{"compound": "Co3Ni2Pt2", "space_group": "C2/m", "method": "DFT-r2SCAN", "elastic stiffness C11 [GPa]": 359, "elastic stiffness C12 [GPa]": 194, "elastic stiffness C13 [GPa]": 133, "elastic stiffness C22 [GPa]": 273, "elastic stiffness C23 [GPa]": 190, "elastic stiffness C33 [GPa]": 325}
{"compound": "lead thiosilicate", "space_group": "P2₁/c", "method": "DFT-r2SCAN", "elastic stiffness C46 [GPa]": 2.3}
{"compound": "Sc₂NiN₂", "space_group": "I4/mmm", "method": "DFT-r2SCAN", "elastic stiffness C11 [GPa]": 359, "elastic stiffness C12 [GPa]": 98.9, "elastic stiffness C13 [GPa]": 91.5, "elastic stiffness C33 [GPa]": 411, "elastic stiffness C44 [GPa]": 87.5, "elastic stiffness C66 [GPa]": 144}
{"compound": "La₆Ge₂AsSe₃", "space_group": "C2/m", "method": "r2SCAN+rVV10", "elastic stiffness C46 [GPa]": -8.7}
{"compound": "AgZrB", "space_group": "Cmcm", "method": "DFT-r2SCAN", "elastic stiffness C11 [GPa]": 251, "elastic stiffness C12 [GPa]": 119, "elastic stiffness C13 [GPa]": 112, "elastic stiffness C22 [GPa]": 204, "elastic stiffness C23 [GPa]": 95.2, "elastic stiffness C33 [GPa]": 323}
{"compound": "CuSbF5", "space_group": "C2/c", "method": "r2SCAN+rVV10", "elastic stiffness C11 [GPa]": 58.6, "elastic stiffness C12 [GPa]": 14.1, "elastic stiffness C13 [GPa]": 33.8, "elastic stiffness C22 [GPa]": 55.3, "elastic stiffness C23 [GPa]": 28.4, "elastic stiffness C33 [GPa]": 122}
{"compound": "Ga₄In₃Zn₂", "space_group": "C2/m", "method": "DFT-r2SCAN", "elastic stiffness C11 [GPa]": 57.4, "elastic stiffness C12 [GPa]": 51.5, "elastic stiffness C13 [GPa]": 50.1, "elastic stiffness C22 [GPa]": 68.8, "elastic stiffness C23 [GPa]": 32.1, "elastic stiffness C33 [GPa]": 76.9}
{"compound": "Pt₂Pd₂Ca₂As₃", "space_group": "I-4m2", "method": "DFT-r2SCAN", "elastic stiffness C11 [GPa]": 151, "elastic stiffness C12 [GPa]": 74.7, "elastic stiffness C13 [GPa]": 90.5, "elastic stiffness C33 [GPa]": 178, "elastic stiffness C44 [GPa]": 28.2, "elastic stiffness C66 [GPa]": 24.9}
{"compound": "W₂EuKO₈", "space_group": "C2/c", "method": "DFT-r2SCAN", "elastic stiffness C46 [GPa]": -14.6}
{"compound": "Pt₂Nb", "space_group": "I4/mmm", "method": "DFT-r2SCAN", "elastic stiffness C11 [GPa]": 307, "elastic stiffness C12 [GPa]": 265, "elastic stiffness C13 [GPa]": 172, "elastic stiffness C33 [GPa]": 467, "elastic stiffness C44 [GPa]": 90.7, "elastic stiffness C66 [GPa]": 152}
{"compound": "Nb3W2Mo2", "space_group": "P-1", "method": "DFT-r2SCAN", "elastic stiffness C24 [GPa]": -5.4, "elastic stiffness C25 [GPa]": -21.9, "elastic stiffness C26 [GPa]": 7.0, "elastic stiffness C34 [GPa]": -2.1, "elastic stiffness C35 [GPa]": 21.1, "elastic stiffness C36 [GPa]": -11.7}
{"compound": "Pd₂BaS₄", "space_group": "P2₁/m", "method": "DFT-r2SCAN", "elastic stiffness C11 [GPa]": 86.5, "elastic stiffness C12 [GPa]": 42.8, "elastic stiffness C13 [GPa]": 43.5, "elastic stiffness C22 [GPa]": 97.6, "elastic stiffness C23 [GPa]": 32.6, "elastic stiffness C33 [GPa]": 64.6}
{"compound": "MnY₂S₄", "space_group": "Cmc2₁", "method": "DFT-r2SCAN", "elastic stiffness C11 [GPa]": 158, "elastic stiffness C12 [GPa]": 43.7, "elastic stiffness C13 [GPa]": 44.7, "elastic stiffness C22 [GPa]": 112, "elastic stiffness C23 [GPa]": 57.1, "elastic stiffness C33 [GPa]": 124}
{"compound": "CsSmCdTe3", "space_group": "Cmcm", "method": "r2SCAN+rVV10", "elastic stiffness C11 [GPa]": 49.6, "elastic stiffness C12 [GPa]": 13.1, "elastic stiffness C13 [GPa]": 9.9, "elastic stiffness C22 [GPa]": 25.7, "elastic stiffness C23 [GPa]": 9.4, "elastic stiffness C33 [GPa]": 62.5}
{"compound": "Y2Fe3Al", "space_group": "R-3m", "method": "DFT-r2SCAN", "elastic stiffness C11 [GPa]": 176, "elastic stiffness C12 [GPa]": 49.8, "elastic stiffness C13 [GPa]": 41.5, "elastic stiffness C33 [GPa]": 149, "elastic stiffness C44 [GPa]": 48.2, "elastic stiffness C14 [GPa]": -1.2}
{"compound": "ScY₅N₆", "space_group": "C2/m", "method": "DFT-r2SCAN", "elastic stiffness C44 [GPa]": 129, "elastic stiffness C55 [GPa]": 129, "elastic stiffness C66 [GPa]": 131, "elastic stiffness C15 [GPa]": 4.4, "elastic stiffness C25 [GPa]": -5.3, "elastic stiffness C35 [GPa]": 0.1}
{"compound": "Sc₆PSe₂S₃", "space_group": "C2/m", "method": "DFT-r2SCAN", "elastic stiffness C46 [GPa]": 21.5}
{"compound": "Ni₂₀Y₆P₁₃", "space_group": "P-6", "method": "DFT-r2SCAN", "elastic stiffness C11 [GPa]": 293, "elastic stiffness C12 [GPa]": 127, "elastic stiffness C13 [GPa]": 108, "elastic stiffness C33 [GPa]": 265, "elastic stiffness C44 [GPa]": 77.6}
{"compound": "Cu₅Pt", "space_group": "Cmmm", "method": "DFT-r2SCAN", "elastic stiffness C44 [GPa]": 91.2, "elastic stiffness C55 [GPa]": 91.7, "elastic stiffness C66 [GPa]": 95.5}
{"compound": "BaVO2(AsO4)", "space_group": "P21/c", "method": "DFT-r2SCAN", "elastic stiffness C46 [GPa]": 8.9}
{"compound": "SnHgAg₂Se₄", "space_group": "Pmn2₁", "method": "r2SCAN+rVV10", "elastic stiffness C11 [GPa]": 61.9, "elastic stiffness C12 [GPa]": 36.1, "elastic stiffness C13 [GPa]": 35.5, "elastic stiffness C22 [GPa]": 54.3, "elastic stiffness C23 [GPa]": 36.2, "elastic stiffness C33 [GPa]": 80.1}
{"compound": "MnHoGe", "space_group": "Pnma", "method": "DFT-r2SCAN", "elastic stiffness C11 [GPa]": 169, "elastic stiffness C12 [GPa]": 54.2, "elastic stiffness C13 [GPa]": 44.7, "elastic stiffness C22 [GPa]": 160, "elastic stiffness C23 [GPa]": 61.9, "elastic stiffness C33 [GPa]": 119}
{"compound": "Fe₆VSi₅", "space_group": "Immm", "method": "DFT-r2SCAN", "elastic stiffness C44 [GPa]": 149, "elastic stiffness C55 [GPa]": 146, "elastic stiffness C66 [GPa]": 150}
{"compound": "TiAlY₃S₇", "space_group": "P6₃", "method": "DFT-r2SCAN", "elastic stiffness C11 [GPa]": 105, "elastic stiffness C12 [GPa]": 40.2, "elastic stiffness C13 [GPa]": 42.4, "elastic stiffness C33 [GPa]": 130, "elastic stiffness C44 [GPa]": 43.1}